r2SCAN ΔSCF predicts that an O atom (neighbours Ga at 1.89 Å (which has 4 O), Zn at 2.01 Å (4 O), Zn at 2.11 Å (4 O), In at 2.17 Å (5 O); 2.4 Å from the defect) at an O vacancy holding one H (charge +1; as H on metal; the missing O was bonded to 2 In and 1 Zn; nearest metals In at 2.1 Å, In at 2.1 Å, Zn at 2.3 Å, Ga at 2.9 Å and Zn at 3.1 Å) in a-InGaZnO4 (remark: not checked against measurements; a learned potential made the glass; the structure isn't a minimum in HSE06; without the cell's charged background, about 0.2 eV higher per unit of positive charge) has an O 1s chemical shift in binding energy, referenced to the average of all O sites in the defect-free film of 0.64 eV.